Computed values

Formula & Symmetry & Theory & Remark & ΔH_mix relative to Y2O3 (C2/m) and La2O3 (C2/m) [meV/atom] \\
\hline
lanthanum yttriate (LaYO3) & C2/m, #12 & DFT-r2SCAN & doubtful: the cell and its end members may not have kept one structure & 28.33 \\